[r2SCAN on r2SCAN+rVV10 geometries] Ru(0001), with a quarter layer of O in hcp hollows (2×2), surface Ru atom (bonded to O and 9 Ru, and to 2 C and Cr of the adsorbate; 0.9 Å below the adsorbate-free surface's top heavy atom) beside reacted Cr(CO)6 (split into C5CrO5 (on Ru) and CO (on Ru)), coverage 0.99 per nm² (remark: other products may be lower): net Bader charge of the ruthenium atom in the ground state = 0.34 e, final-state Bader charge of Ru, including the core-hole charge = 0.02 e
[r2SCAN on r2SCAN+rVV10 geometries] bare RuAl(110), surface Ru atom (bonded to 6 Al and 4 Ru, and to C of the adsorbate; 0.1 Å above the adsorbate-free surface's top heavy atom; one of 2 alike) beside reacted Cr(CO)6 (split into C5CrO5 (on Al and Ru) and CO (on Al and Ru)), coverage 1.00 per nm² (remark: other products may be lower): net Bader charge of the ruthenium atom in the ground state = -1.51 e, final-state Bader charge of Ru, including the core-hole charge = -1.38 e, spread of the Ru 3d5/2 initial-state shifts across like atoms (highest minus lowest) = 0.14 eV